formula; case; method; quadrupole interaction constant eQV_zz/h for zirconium-91 [MHz]; EFG asymmetry (Vxx − Vyy)/Vzz; spin density integrated over the atom's Voronoi cell [electrons]; local s-channel spin population (PAW-sphere projection) [electrons]; d-projected spin magnetization within the atom's PAW sphere [electrons]
monoclinic ZrO2; nitrogen interstitial (N_i), charge +2, spin 1/2, about C1 symmetry, nucleus: Zr with 7 O at 2.02 to 2.26 Å and 1 N at 2.61 Å, 2.61 Å from the atom with the most spin; HSE06; 40.2; 0.83; 0.001; 0.001; -0.001